DFT results

rev-vdW-DF2//r2SCAN+rVV10 predicts that the reaction RuO4 → RuO3* + O* at a full inhibitor layer of methanesulfonic acid (bound by MeSO3H → CH3SO3* + ½ H2; 5.7 per nm²) on bare ruthenium(0001) (1.57 nm² cell) (remark: not checked against measurements; includes a rearrangement of the surface; its electronic state is in doubt; the inhibitors move aside, over an unknown barrier) has a reaction energy to the adsorbed products, relative to the separated reactants of -1.68 eV.